tetragonal Sc5AuGa2 [I4/mcm] by r2SCAN => nearest neighbours (Ga–Ga) 2.50 Å, nearest neighbours (Sc–Ga) 2.78 Å, nearest neighbours (Sc–Au) 2.96 Å
orthorhombic CaLaCu4 [Immm] by r2SCAN => nearest neighbours (Cu–Cu) 2.43 Å, nearest neighbours (Ca–Cu) 3.11 Å, nearest neighbours (La–Cu) 3.12 Å
tetragonal La5Fe2Ag [I4/mcm] by r2SCAN => nearest neighbours (Fe–Fe) 2.45 Å, nearest neighbours (La–Fe) 3.01 Å, nearest neighbours (La–Ag) 3.39 Å
orthorhombic PuWN3 [Ama2] by r2SCAN => nearest neighbours (W–N) 1.80 Å, nearest neighbours (Pu–N) 2.32 Å